optB88-vdW//rev-vdW-DF2 predicts that RuH2(PF3)4 adsorbed on Al-terminated RuAl(100) precovered with 13.6 H per nm² (1.61 nm² cell) (remark: the same calculation in rev-vdW-DF2 missed its lab check on clean surfaces; an adsorbed state may be short-lived; it may split as it lands) has a binding energy to the surface (negative if bound) of -1.78 eV.
HSE06-D3//r²SCAN+rVV10 predicts that W(CO)6/r-TiO2(110) (clean) (coverage 0.87 per nm², intact) (remark: not checked against measurements; depends on the slab's thickness) has a ΔE_ads (negative means binding) of -1.09 eV.